Computed values

Within r2SCAN with HSE06 band edges, a substitutional manganese impurity at the copper site in Sr2CuGaO3S in P4/nmm (in the growth that favours it most) (remark: further charges may be stable) is found to have a formation energy E_f of the defect with charge +1 for a Fermi level at the top of the valence band of 1.04 eV.

VPd4Cu in Pmmm was studied in r2SCAN with spin–orbit coupling, where its vanadium orbital moment m_orb for S ∥ a equals 0.025 μ_B and its vanadium orbital moment m_orb for S ∥ c equals 0.007 μ_B.

Within r2SCAN+rVV10, K2HgIn2I6 in P-1 is found to have a size of the Hg NMR quadrupolar coupling C_Q of 696 MHz and a max. NQR freq. (Hg) of 356 MHz.

Within r2SCAN+rVV10 shifted to the HSE06 gap, C14H14F3NO3 in P-1 is found to have a ν_d of 4.7.

KAu2F7 in C2/c was studied in DFT (r2SCAN), where its size of the Au NMR quadrupolar coupling C_Q equals 318 MHz and its max. NQR freq. (Au) equals 171 MHz.

YBO2Se in Cmc21 (at 300 K) was studied in DFT (r2SCAN), where its lattice thermal conductivity κ_L in the a direction equals 4.3 W/m-K, its lattice thermal conductivity κ_l in the b direction equals 1.8 W/m-K and its c-axis lattice thermal conductivity equals 9.2 W/m-K.

Within r2SCAN with HSE06 band edges, a substitutional aluminum impurity at the germanium site in GeAt4O12 in P-1 (in equilibrium with the phases into which the crystal would decompose) is found to have a formation energy E_f of the defect with charge +2 for a Fermi level at the top of the valence band of -0.31 eV and a formation energy E_f of the defect with charge -1 for a Fermi level at the top of the valence band of 1.69 eV.

Within DFT (r2SCAN), CaPtZn3 in Cmcm is found to have an electric field gradient V_zz at Pt of 9.24 ×10²¹ V/m² and an asymmetry parameter η of the Pt EFG tensor of 0.86.

kieserite-type ZnSeO4·H2O (at 300 K) was studied in DFT (r2SCAN), where its median mean free path of heat-carrying phonons equals 15 nm and its median lifetime of the phonons responsible for heat conduction equals 6.0 ps.

Free holes in ordered W0.75Mo0.25S2 in P-6m2 was studied in HSE06 with spin–orbit coupling, where its maximum power factor divided by relaxation time at 300 K equals 4.7 ×10¹⁰ W/(m K² s), its maximum power factor divided by relaxation time at 600 K equals 14 ×10¹⁰ W/(m K² s) and its maximum power factor divided by relaxation time at 900 K equals 25 ×10¹⁰ W/(m K² s).

La2Ir2Au in Immm was studied in DFT (r2SCAN), where its size of the Ir NMR quadrupolar coupling C_Q equals 628 MHz, its max. NQR freq. (Ir) equals 328 MHz, its electric field gradient V_zz at Au equals 39.6 ×10²¹ V/m², its asymmetry parameter η of the Au EFG tensor equals 0.53, its size of the Au NMR quadrupolar coupling C_Q equals 524 MHz and its max. NQR freq. (Au) equals 274 MHz.

NiRh2Pt in P4mm was studied in DFT (r2SCAN), where its T_CW equals 108 K.

Within DFT (r2SCAN), Ba3Ru2OsO9 in R-3m is found to have an electric field gradient V_zz at Os of -2.42 ×10²¹ V/m² and an asymmetry parameter η of the Os EFG tensor of 0.00.

cubic C(110) covered by NaO(10-10) was studied in r2SCAN+rVV10, where its ideal work of separation (W_sep) equals 1.30 J/m^2 and its potential step due to the interface dipole equals -3.59 eV.

Zr2AuAl in I4/mmm was studied in DFT (r2SCAN), where its electric field gradient V_zz at Au equals -6.35 ×10²¹ V/m² and its asymmetry parameter η of the Au EFG tensor equals 0.00.

monoclinic cupric oxide in C2/c was studied in B3LYP, where its calculated VBM–CBM gap equals 2.52 eV.

Within r2SCAN+rVV10, KGe2Cl6 in C2/m is found to have a visible light transmission (VLT) through a 10 nm film of 88 %.

MnIr2Al8 in Immm was studied in DFT (r2SCAN), where its T_N equals 170 K, its mean-field estimate of the ordering temperature equals 249 K, its T_CW equals 148 K, its magnon bandwidth equals 93 meV and its speed of the fastest magnons equals 32 km s⁻¹.

Within r2SCAN with spin–orbit coupling, MnIrPd6 in Fm-3m is found to have a manganese orbital moment m_orb for S ∥ c of 0.015 μ_B, an iridium orbital moment m_orb for S ∥ c of 0.051 μ_B, a manganese orbital moment m_orb for S ∥ a of 0.016 μ_B and an iridium orbital moment m_orb for S ∥ a of 0.037 μ_B.

Within DFT (r2SCAN), BaMgCuGa in R3m is found to have an electric field gradient V_zz at Ba of -14.8 ×10²¹ V/m², an asymmetry parameter η of the Ba EFG tensor of 0.00, a size of the Ba NMR quadrupolar coupling C_Q of 84.5 MHz, a max. NQR freq. (Ba) of 42.2 MHz, an electric field gradient V_zz at Mg of 3.14 ×10²¹ V/m² and an asymmetry parameter η of the Mg EFG tensor of 0.00.

Co3Rh2 in C2/m was studied in r2SCAN with spin–orbit coupling, where its μ_orb of Rh (spins ∥ [1 0 0.11]) equals 0.060 μ_B and its μ_orb of Rh (spins ∥ [0.46 0 1]) equals 0.065 μ_B.

Within DFT (r2SCAN), SrAu2S4 in I41/a is found to have a size of the Au NMR quadrupolar coupling C_Q of 324 MHz and a max. NQR freq. (Au) of 164 MHz.

Within DFT (r2SCAN), PtCu2Zn in P4/mmm is found to have an electric field gradient V_zz at Pt of -10.8 ×10²¹ V/m² and an asymmetry parameter η of the Pt EFG tensor of 0.00.

Ba3MgIrO6 in R-3c was studied in r2SCAN shifted to the HSE06 gap, where its direct contribution to the absorption coefficient at 589 nm equals 15 per μm.